Within PET-OMat-S (machine-learned potential), MnFe5Sn2 [Amm2, No. 38] is found to have a ΔEf of 0.04 eV atom⁻¹.
Neutral antisite titanium on the aluminum sublattice (next to 3 Al, 2 Mo and 7 Ti) in Ti4MoAl3 [Cm, No. 8] (32-atom simulation cell) was studied in hybrid DFT (HSE06), where its mean density of states in a window of roughly ±0.4 eV centred on EF equals 0.580 states/eV per atom.
The (100) surface plane of Pd4Cu5 [I4/mmm, No. 139] (t_film = 8.0 Å) was studied in DFT (PBEsol), where its surface energy γ equals 1.97 J/m².
Within DFT (PBEsol), phosphorus incorporated on the sulfur sublattice (site 4 of 4) in Zr2CoS4 [Cm, No. 8] (12.5% P doping) is found to have a mean density of states in a window of roughly ±0.4 eV centred on EF of 0.558 states/eV per atom, a total magnetization of the cell of 0.000 μ_B and a max. atomic spin moment ms of 0.000 μ_B.
2H-NbS2 [P63/mmc] was studied in PBEsol+DMFT, where its largest screened d-shell local moment in the paramagnetic phase equals 0.257 μ_B and its largest unscreened (instantaneous) d-shell local moment equals 1.691 μ_B.
Within DFT (r2SCAN), silicon incorporated on the nitrogen sublattice in K2N2F [P-1, No. 2] (substituted fraction x = 1/14) is found to have a substitution energy E_sub of 1.34 eV.
Zr5Al3 [I4/mcm, No. 140] was studied in hybrid DFT (HSE06), where its mean density of states in a window of roughly ±0.4 eV centred on EF equals 0.860 states/eV per atom.
Arsenic incorporated on the silicon sublattice (site 4 of 7) in SnSi7 [Pmm2, No. 25] (substituted fraction x = 1/28) was studied in PET-OMAD-S (machine-learned potential), where its substitution energy E_sub equals 0.38 eV.
Within r2SCAN+SOC, Cd substituting for Ga (site 2 of 3) in Mg2NiGa8 [Cmmm] (1 in 24) is found to have a mean density of states in a window of roughly ±0.4 eV centred on EF of 0.332 states/eV per atom.
Within DFT (LDA), Ge substituting for As (8-fold site) in CsMg4As3 [P4/mmm] (1 in 12) is found to have a calculated maximum bandgap in the neighbourhood of the Fermi energy of 1.084 eV and a calculated gap between the highest occupied and lowest unoccupied levels of 0.000 eV.
Within mBEEF, a neutral interstitial oxygen atom in HfTa5W6 [C2/m, No. 12] (24-atom simulation cell) is found to have a mean density of states in a window of roughly ±0.4 eV centred on EF of 0.678 states/eV per atom.
Within DFT (PBEsol), the (100) surface plane of IrCu [C2/m, No. 12] (t_film = 10.7 Å) is found to have a mean density of states in a window of roughly ±0.2 eV centred on EF of 1.258 states/eV per atom.
Within rVV10, an atomically thin sheet of CaGe2P2 [R-3m, No. 166] (1 layer thick) is found to have a cleavage energy of 0.68 J/m².
Within optB88-vdW, the (11-20) surface plane of FePt2Ni2 [R3m, No. 160] (t_film = 5.3 Å) is found to have a calculated band gap of 0.00 eV.
Radium incorporated on the rubidium sublattice (site 1 of 2) in hexagonal Rb2GeF6 [P63mc, No. 186] (substituted fraction x = 1/8) was studied in hybrid DFT (HSE06) (remark: doubtful: two programs disagree under PBEsol), where its total magnetization of the cell equals 1 μ_B and its max. atomic spin moment ms equals 0.283 μ_B.
Within DFT (LDA), neutral antisite selenium on the copper sublattice in Ba4Cu3O6Se [Im-3m, No. 229] (28-atom simulation cell) is found to have a mean density of states in a window of roughly ±0.4 eV centred on EF of 0.176 states/eV per atom.
The (010) surface of Ag2ZnGeS4 [Pmn21] (13.9 Å film) was studied in HSE03, where its calculated smallest valence-to-conduction band gap at the same k-point equals 1.944 eV. When bulk Ag2ZnGeS4 (tetragonal, I-42m) is measured, the band gap is 2.5 eV.
The (010) surface plane of Nb2TiVO8 [Cmmm, No. 65] (t_film = 10.0 Å) was studied in hybrid DFT (HSE06) (remark: doubtful: the cells may differ in a second way, such as a distortion that only some of them made, so their differences needn't come from the stated change), where its magnetization M equals 0.19 μ_B/atom.
Within DFT (r2SCAN), a neutral nickel vacancy defect (site 2 of 4) in IrNi2CuAl4 [Pmm2, No. 25] (32-atom simulation cell) is found to have a mean density of states in a window of roughly ±0.4 eV centred on EF of 0.306 states/eV per atom.
Within PET-OMAD-S (machine-learned potential), Ca4Ag2BiSbS8 [C2/m] is found to have an elastic Debye temperature θD of 304.3 K.
As10Te3 [R-3m, No. 166] was studied in rVV10, where its mean density of states in a window of roughly ±0.4 eV centred on EF equals 0.166 states/eV per atom.
TiCuGeSi [P4/nmm, No. 129] was studied in DFT (PBEsol), where its V/N equals 13.9 A^3/atom.
Within DFT (LDA), the (001) surface of Ni2Al5 [C2/c] (16.5 Å film) is found to have a mean density of states in a window of roughly ±0.2 eV centred on EF of 0.386 states/eV per atom.
Cobalt incorporated on the chromium sublattice (13-fold site) in Cr5Rh [P4/mmm, No. 123] (substituted fraction x = 1/20) was studied in DFT (PBEsol) (remark: doubtful), where its mean density of states in a window of roughly ±0.4 eV centred on EF equals 1.068 states/eV per atom, its DOS spin polarization near EF equals 12.16 %, its total magnetization of the cell equals 2.478 μ_B and its max. atomic spin moment ms equals 1.057 μ_B.